Simulation summary

## ZnNb (Pm-3m)
r²SCAN results
formation energy: 0.1 eV/atom

## Ti₃Sc₇Ge₂Si₈ (Pm)
PBE results
density: 3.96 g/cm³
energy above competing phases: 27 meV/atom
cohesive energy: 5.22 eV/atom
states at Fermi level: 0.51 per eV per atom

## LiBeN (P21/c)
HSE06 results
bulk modulus in HSE06: 101 GPa
shear modulus in HSE06: 71 GPa
Young's modulus in HSE06: 172 GPa

## PbNi3O6 (P-1)
r2SCAN+U results
net magnetic moment: 0.0 μB/atom

## rhombohedral calcium uranate
r2SCAN+rVV10 results
density: 7.52 g/cm³
energy above competing phases: -144 meV/atom
cohesive energy: 6.79 eV/atom
observed: density = 7.45 g/cm³

## trigonal dititanium carbide (R-3m)
r²SCAN results
formation energy: -0.7 eV/atom

## Pb₉C₃₆ClF₁₇ (P1)
r2SCAN+rVV10 results
formation energy: -1.0 eV/atom

## O1-cobalt dioxide (P-3m1), spin polarisation off
r2SCAN+rVV10 results
density: 5.52 g/cm³
cohesive energy: 4.57 eV/atom
states at Fermi level: 0.898 per eV per atom

## NiU₂P₂ (P6₃/mmc)
r²SCAN results
net magnetic moment: 0.0 μB/atom

## Fe3Co5C (R3m)
r²SCAN results
net magnetic moment: 1.8 μB/atom

## BaLa2ThO6 (P-3m1)
HSE06 results
theoretical band gap: 4.5 eV

## Ta₂CH₂ (P-3m1)
r²SCAN results
bulk modulus: 232 GPa

## divanadium nitride (Pnma)
r²SCAN results
shear modulus: 156 GPa
Young's modulus: 391 GPa

## Cs2BaOsO6 (Fm-3m)
r²SCAN results
density: 6.26 g/cm³
energy above competing phases: -19 meV/atom
cohesive energy: 4.68 eV/atom

## CdCsAs (P4/nmm)
PBE results
formation energy: -0.4 eV/atom

## VCr₂O₇ (P-1)
r2SCAN+U results
remark: the magnetic order is undecided
largest atomic moment: 2.30 μB
magnetisation: 0.00 T
lead of parallel spins over the best other order: -10 meV per magnetic atom

## β-nickel pyroarsenate (C2/m)
r2SCAN+U results
formation energy: -1.4 eV/atom

## AgLi₄Cl₅ (I-4)
r²SCAN results
formation energy: -1.8 eV/atom

## rock-salt lithium fluoride
r2SCAN+rVV10 results
formation energy: -3.2 eV/atom
observed: formation enthalpy = -146 kcal/mol (rock salt)

## AlCuLa₂O₅ (P-6m2)
PBE results
net magnetic moment: 0.0 μB/atom

## Sn₃PdSr (I4mm)
r²SCAN results
bulk modulus: 64 GPa

## ZrTiN2Cl2 (P21/m)
DD-r2SCANH with spin-orbit coupling results
excess of the least direct gap over the band gap by DD-r2SCANH: 0.00 eV

## Mn₂Mg₈Si₅ (I4/m)
r2SCAN+rVV10 results
volume: 20 Å³/atom

## gadolinium monosulfide (Fm-3m)
PBE results
formation energy: -2.1 eV/atom
observed: formation enthalpy = -440 kJ/mol, or -2.28 eV/atom (298 K, solution calorimetry)

## Bi₂NiTi₄ (I4/mcm)
PBE results
formation energy: -0.3 eV/atom

## Ru₉Lu₃Ge₂B₄ (P6/mmm)
r²SCAN results
net magnetic moment: 0.0 μB/atom

## WBiLuO₆ (Cc)
DD-r2SCANH with spin-orbit coupling results
excess of the least direct gap over the band gap by DD-r2SCANH: 0.10 eV

## magnesium pyrosulfate (C2)
HSE06 results
energy above competing phases: 32 meV/atom

## KAuSe (P-6m2)
r2SCAN+rVV10 results
density: 6.57 g/cm³
energy above competing phases: 63 meV/atom
cohesive energy: 3.22 eV/atom
states at Fermi level: 0.05 per eV per atom

## LiLaC₂N₄ (P2₁/m)
HSE06 results
theoretical least direct gap: 4.58 eV

## BOF (Amm2)
r2SCAN+rVV10 results
volume: 10 Å³/atom

## europium vanadate (I4₁/amd)
r2SCAN+rVV10 results
volume: 14 Å³/atom